Q: What does r2SCAN+rVV10 give for an As atom (in AsH2; bonded to 2 H, and to Si of the surface) of reacted AsH3 (split into AsH2 (on Si) and H (on Si)) on bare Si(100) in the p(2×2) buckled-dimer reconstruction (adsorbed at a surface density of 0.85 × 10¹⁴ per cm²) (remark: other products may be lower)?
A: The shortest As–H bond is 1.52 Å, the longest As-H bond distance is 1.53 Å, the arsenic–silicon bond distance to the surface is 2.38 Å and the height h above the top non-H atom of the adsorbate-free slab is 1.9 Å.